Computed values

r2SCAN+rVV10 predicts that an inhibitor layer of acetic acid (bound by AcOH → C2H3O* + O* + ½ H2) on bare Mo(110) surface (grafting density 0.7 molecules/nm², 1.54 nm² simulation cell) (remark: the first product reacted further) has a mean length of the C-Mo bonds to the surface of 2.26 Å, a mean length of the O-Mo bonds to the surface of 2.22 Å, a mean Bader charge of a molecule's largest adsorbed fragment of -1.17 e and a change in the cell's dipole moment from the uninhibited surface (positive if its positive end points outward) of 0.22 e Å.